When Cl-doped 2H-WS₂ (P63/mmc) with 1% of S sites substituted (3.7×10²⁰ cm⁻³) (bulk layered material, ordered neutral dopants, lattice constants fixed at pristine r2SCAN+rVV10 values, SOC neglected) is calculated with LAK on r²SCAN+rVV10 geometries (remark: not checked against measurements; its carriers are neither clearly free nor bound), the energy of the conduction valley at 0.25 of the way from K to H relative to the band edge (undoped host) is 0.163 eV. We ran TASK on r²SCAN+rVV10 geometries on Cl-doped 2H-MoSe₂ (P63/mmc) with 2.08% of Se sites substituted (6.7×10²⁰ cm⁻³) (bulk layered material, ordered neutral dopants, lattice constants fixed at pristine r2SCAN+rVV10 values, SOC neglected) (remark: not checked against measurements; its carriers are neither clearly free nor bound) and found that its energy of the conduction valley at 0.25 of the way from K to H relative to the band edge (undoped host) is 0.032 eV, its depth of the valence valley at K below the valence band edge (undoped host) is 0.330 eV and its change on doping in the depth of the valence valley at K below the valence band edge is -0.004 eV. We ran r²SCAN on r²SCAN+rVV10 geometries on P-doped 2H-WS₂ (P63/mmc) with 1.56% of S sites substituted (5.7×10²⁰ cm⁻³) (bulk layered material, ordered neutral dopants, lattice constants fixed at pristine r2SCAN+rVV10 values, SOC neglected) (remark: not checked against measurements) and found that its energy of the conduction valley at 0.25 of the way from K to H relative to the band edge (undoped host) is 0.168 eV and its change on doping in the energy of the conduction valley at 0.25 of the way from K to H relative to the band edge is -0.002 eV. When N-doped 2H-WSe₂ (P63/mmc) with 1.56% of Se sites substituted (5.0×10²⁰ cm⁻³) (bulk layered material, ordered neutral dopants, lattice constants fixed at pristine r2SCAN+rVV10 values, SOC neglected) is calculated with LAK on r²SCAN+rVV10 geometries (remark: not checked against measurements; its carriers are neither clearly free nor bound), the energy of the conduction valley at 0.25 of the way from K to H relative to the band edge (undoped host) is 0.263 eV, the change on doping in the energy of the conduction valley at 0.25 of the way from K to H relative to the band edge is -0.084 eV and the depth of the valence valley at K below the valence band edge (undoped host) is 0.222 eV. When V-doped 2H-WSe₂ (P63/mmc) with 3.12% of W sites substituted (5.0×10²⁰ cm⁻³) (bulk layered material, ordered neutral dopants, lattice constants fixed at pristine r2SCAN+rVV10 values, SOC neglected) is calculated with LAK on r²SCAN+rVV10 geometries (remark: not checked against measurements), the energy of the conduction valley at 0.25 of the way from K to H relative to the band edge (undoped host) is 0.263 eV, the change on doping in the energy of the conduction valley at 0.25 of the way from K to H relative to the band edge is -0.024 eV, the depth of the valence valley at K below the valence band edge (undoped host) is 0.223 eV and the change on doping in the depth of the valence valley at K below the valence band edge is -0.032 eV. When niobium-doped 2H-MoSe₂ (P63/mmc) at a doping concentration of 2.0×10²¹ cm⁻³ (12.5% of Mo sites) (bulk layered material, ordered neutral dopants, lattice constants fixed at pristine r2SCAN+rVV10 values, SOC neglected) is calculated with LAK on r²SCAN+rVV10 geometries (remark: not checked against measurements), the energy of the conduction valley at 0.25 of the way from K to H relative to the band edge (undoped host) is 0.172 eV, the change on doping in the energy of the conduction valley at 0.25 of the way from K to H relative to the band edge is 0.034 eV, the depth of the valence valley at K below the valence band edge (undoped host) is 0.315 eV and the change on doping in the depth of the valence valley at K below the valence band edge is 0.056 eV. When niobium-doped 2H-WSe₂ (P63/mmc) at a doping concentration of 2.0×10²¹ cm⁻³ (12.5% of W sites) (bulk layered material, ordered neutral dopants, lattice constants fixed at pristine r2SCAN+rVV10 values, SOC neglected) is calculated with LAK on r²SCAN+rVV10 geometries (remark: not checked against measurements), the energy of the conduction valley at 0.25 of the way from K to H relative to the band edge (undoped host) is 0.263 eV, the change on doping in the energy of the conduction valley at 0.25 of the way from K to H relative to the band edge is 0.058 eV, the depth of the valence valley at K below the valence band edge (undoped host) is 0.223 eV and the change on doping in the depth of the valence valley at K below the valence band edge is 0.058 eV.